{"formula": "clean W(110)", "case": "reaction TaCl5 → TaCl4* + Cl* at a full inhibitor layer of butanethiol (bound by BuSH → C4H9S* + ½ H2; 6.1 per nm²), A = 1.48 nm² per cell", "xc": "optB88-vdW//r2SCAN+rVV10", "remark": "not checked against measurements; the inhibitors move aside, over an unknown barrier", "reaction energy with the products still adsorbed, referenced to the separated reactants [eV]": 2.06}
{"formula": "amorphous MoO3 with 4.1 OH per nm² (a model of molybdenum's native oxide), carrying the product of O-H* + Ru(EtCp)(dmpd) → O-Ru(EtCp)* + Hdmpd", "case": "reaction Ru(EtCp)* + H2 → RuH* + EtCpH, 1.46 nm² cell", "xc": "r2SCAN+rVV10", "remark": "not checked against measurements; one patch of a glass that a learned potential made; the precursor's own reaction is doubtful", "ΔE_r for non-interacting reactants going to non-interacting products [eV]": 2.51}
{"formula": "clean Ru(0001)", "case": "reaction Hf(NMe2)4 → C8H23HfN4* + H* (by C-H scission; Hf(NMe2)4 = tetrakis(dimethylamido)hafnium) at a full inhibitor layer of CF3C2H4SH (bound by CF3C2H4SH → C3H4SF3* + ½ H2; 5.7 per nm²), 1.57 nm² supercell, gas pressure 10 Pa", "xc": "transition-state theory on optB88-vdW//r2SCAN+rVV10", "remark": "not checked against measurements; a surface atom is drawn up, over an unknown barrier; from a constrained structure, not a true saddle; with estimated vibrations", "Arrhenius activation energy of the reaction from the adsorbed state at 250 °C [eV]": 5.31, "log10 of the rate constant from the adsorbed state in s⁻¹ at 250 °C": -42.5, "log10 of the reaction probability per surface collision at 250 °C": -55.7}
{"formula": "TiN(111) ending in a complete oxygen layer at the would-be nitrogen sites, with every third O atom bonded to H", "case": "reaction Ru(acac)2(CO)2 → Ru(acac)2(CO)* + CO (Ru(acac)2(CO)2 = bis(acetylacetonato)dicarbonylruthenium), A = 1.62 nm² per cell", "xc": "optB88-vdW//r2SCAN+rVV10", "remark": "not checked against measurements", "reaction energy with the products still adsorbed, referenced to the separated reactants [eV]": -0.75, "ΔE_r for non-interacting reactants going to non-interacting products [eV]": -0.42, "energy required to desorb the gaseous product [eV]": 0.33}